## ScYO3 [Ibca, no. 73]
evGW0 from r²SCAN results
minimum direct band gap (evGW0): 6.58 eV